Computed values

Task: estimate the r2SCAN result for O6PbSn2 (Cm, No. 8).
Answer: mean distance from Pb to its 6 nearest neighbours 2.171 Å and mean distance from Sn to its 6 nearest neighbours 2.079 Å